DFT results

Calculations on HfTiAg (P4/nmm) with HSE03 yield a density of states within about 0.2 eV of the Fermi energy of 0.520 states/eV per atom.

Calculations on Hg2Zn4S5Se (R3m) (+2% biaxial strain in the (0001) plane, other dimensions held) with PET-OMat-S (machine-learned potential) (remark: without LO-TO splitting) yield a highest-frequency Γ mode without LO–TO splitting of 305 cm-1.

With AM05, we obtain for TiTaWAg (P4mm) a mean atomic volume of 16.5 Å3/atom.

With PBEsol, we obtain for CsGaSe2 (C2/c) (at 1 GPa) a static dielectric constant κ of 8.6.